Simulation summary

[r²SCAN+rVV10] amorphous B0.53Mg0.47O0.784N0.32 (remark: a learned potential made the glass): longitudinal sound velocity vl = 7.18 km s⁻¹, S-wave velocity = 3.73 km s⁻¹
[r²SCAN+rVV10] amorphous 66.7SiO2-16.7B2O3-16.7K2O (mol%) (remark: a learned potential made the glass): longitudinal sound velocity vl = 4.22 km s⁻¹, S-wave velocity = 2.45 km s⁻¹
[r²SCAN+rVV10] amorphous Si0.66B0.34O0.579N0.834 (remark: a learned potential made the glass): longitudinal sound velocity vl = 8.35 km s⁻¹, S-wave velocity = 4.87 km s⁻¹
[r²SCAN+rVV10] amorphous 73.4SiO2-14.6B2O3-12P2O5 (mol%) (remark: a learned potential made the glass): longitudinal sound velocity vl = 4.96 km s⁻¹, S-wave velocity = 2.93 km s⁻¹
[r²SCAN+rVV10] amorphous 51.1WO3-22Nb2O5-19.9Ta2O5-7.1PbO (mol%) (remark: a learned potential made the glass; the cells have voids): longitudinal sound velocity vl = 3.25 km s⁻¹, S-wave velocity = 1.86 km s⁻¹